Simulation summary

1. rhombohedral lanthanum selenide La2Se3 in R-3c, No. 167: DD-r2SCANH computed band gap Eg 3.5 eV [lab value: La2Se3 (I-43d): band gap 2.3 eV]
2. Cu3AsSe2S2 in Cmm2: HSE12 N(E) within ~0.4 eV of EF 0.137 states/eV per atom, ΔE_mix vs. P-43m Cu3AsS4 and P-43m Cu3AsSe4 7.039 meV/atom
3. Zr2AgIn in P4/mmm: WC N(E) within ~0.2 eV of EF 0.779 states/eV per atom, mean Fermi velocity ⟨vF⟩ 3.678 10⁵ m/s
4. YTiPO in P4/nmm: HSE computed band gap Eg 0.0 eV